According to r2SCAN+rVV10, NaCaSb (F-43m) has a shear modulus of 19 GPa and a Young's modulus of 47 GPa.
At the an estimate of Ce³⁺'s light (r2SCAN+U ΔSCF and a learned potential's force constants, scaled to measurement) level, Y3AlSi5ON10 (P2) (site: Y1) shows an estimated energy of Ce³⁺'s 5d-4f emission of 2.21 eV.
At the the study of a defect (r2SCAN+rVV10, against HSE06's band edges, with one trapped carrier's self-interaction removed) level, Li on Mg's site in Mg6Pd5HfBr36 (C2) shows a dopant's formation energy in mid-gap of 0.87 eV.
At the r2SCAN level, NaAlCr4Te8 (F-43m) shows a bulk modulus of 47 GPa.